Calculations on wurtz-kesterite SnCdAg₂S₄ with r²SCAN and r²SCAN+rVV10 (remark: signs depend on the cell's orientation) yield a Pockels coefficient (r11) of -4.39 pm/V, a Pockels coefficient (r21) of 2.29 pm/V, a Pockels coefficient (r62) of 1.91 pm/V, a Pockels coefficient (r31) of 1.89 pm/V, a Pockels coefficient (r53) of 1.50 pm/V and a Pockels coefficient (r23) of 1.07 pm/V.
Calculations on CaMg(PO4)F (C2/c) with r2SCAN meta-GGA yield a vibrational free energy (50 K) of 83 meV/atom, a vibrational free energy (100 K) of 81 meV/atom, a vibrational free energy (200 K) of 74 meV/atom, a vibrational free energy (298 K) of 59 meV/atom, a vibrational free energy (600 K) of -17 meV/atom and a vibrational free energy (1000 K) of -172 meV/atom.
Calculations on MoInSrF₆ (P3̄1c, trigonal) with r²SCAN+U and HSE06 (remark: has imaginary modes) yield an electronic permittivity of 2.55, a refractive index of 1.60, a birefringence of 0.026, a reflectance below the gap of 0.053, an electronic polarisability of 13.6 Å³ per formula unit and a highest polar longitudinal frequency of 504 cm-1.
With DFT (PBEsol), we obtain for L21 InMnCu₂ a plasma energy (carriers by spin, majority) of 6.0 eV, a states at Fermi level (carriers by spin, majority) of 0.16 per eV per atom, an electron phonon coupling lambda (carriers by spin, majority) of 0.28, a transport electron phonon coupling (carriers by spin, majority) of 0.33, a plasma energy (carriers by spin, minority) of 2.9 eV and a states at Fermi level (carriers by spin, minority) of 0.18 per eV per atom.
Calculations on holes in CdSe2O5 (C2/c) with r²SCAN+SOC yield a highest power factor over relaxation time (300 K) of 16 ×10¹⁰ W/(m K² s), a highest power factor over relaxation time (600 K) of 25 ×10¹⁰ W/(m K² s) and a highest power factor over relaxation time (900 K) of 29 ×10¹⁰ W/(m K² s).
In experiments on Th3P4 (I-43d), the formation enthalpy is -1140.2 kJ/mol (298 K). Calculations on Th3P4 (I-43d) with r2SCAN meta-GGA yield a formation energy of -1.63 eV/atom.
With r²SCAN+SOC, we obtain for Sr2MgP2 (Cmc21) a undoped carriers of each sign (900 K) of 3.1e+15 per cm³.
Calculations on gallium(II) oxide (GaO) (Imm2, orthorhombic) with r2SCAN meta-GGA yield a refractive indices for light polarised (along a) of 2.030, a refractive indices for light polarised (along b) of 2.150 and a refractive indices for light polarised (along c) of 1.889.
With HSE06+SOC, we obtain for holes in the valence band of AlInBa₂O₅ (P6₃/mmc, hexagonal) a Seebeck coefficient at 900 K (doping 1e+18 per cm³) of 811 μV/K, a Seebeck coefficient at 900 K (doping 1e+19 per cm³) of 613 μV/K, a Seebeck coefficient at 900 K (doping 1e+20 per cm³) of 414 μV/K and a Seebeck coefficient at 900 K (doping 1e+21 per cm³) of 212 μV/K.
With r²SCAN+U, we obtain for CaNiPt3O8 (R-3m) (at 600 K) a frequency below which heat is carried in 100 nm grains (50%) of 83 cm-1 and a frequency below which heat is carried in 100 nm grains (90%) of 228 cm-1.
Calculations on MoOF3 (Cm) (at 300 K) with r²SCAN+U+rVV10 yield a cubic forces at classical thermal displacements percent of harmonic of 17, a four phonon percent of heat carrying phonons scattering of 21 and a tunnelling percent of conductivity of 8.
With r2SCAN meta-GGA, we obtain for CdCu₂SiS₄ (Pmn2₁, orthorhombic) (at 300 K) a median free path (heat carriers) of 150 nm, a median speed (heat carriers) of 2.3 km/s and a median lifetime (heat carriers) of 44 ps.
With HSE06+SOC, we obtain for conduction-band electrons in Bi₃O₅ (P1̄, triclinic) a Seebeck coefficient at 300 K (doping 1e+18 per cm³) of -616 μV/K, a Seebeck coefficient at 300 K (doping 1e+19 per cm³) of -419 μV/K, a Seebeck coefficient at 300 K (doping 1e+20 per cm³) of -232 μV/K and a Seebeck coefficient at 300 K (doping 1e+21 per cm³) of -89 μV/K.
With r²SCAN+SOC, we obtain for conduction-band electrons in selenious anhydride (SeO₂) (P2₁2₁2₁, orthorhombic) a Seebeck coefficient at 300 K (doping 1e+18 per cm³) of -663 μV/K, a Seebeck coefficient at 300 K (doping 1e+19 per cm³) of -466 μV/K, a Seebeck coefficient at 300 K (doping 1e+20 per cm³) of -274 μV/K and a Seebeck coefficient at 300 K (doping 1e+21 per cm³) of -114 μV/K.
Calculations on Zn2SnSe4 (I-42m) (at 600 K) with r²SCAN+rVV10 yield a cubic forces at classical thermal displacements percent of harmonic of 27, a four phonon percent of heat carrying phonons scattering of 17 and a tunnelling percent of conductivity of 4.
With r2SCAN meta-GGA, we obtain for NiMoP₈ (P3̄1c, trigonal) (remark: without LO-TO splitting) a highest zone-center phonon frequency of 453 cm-1.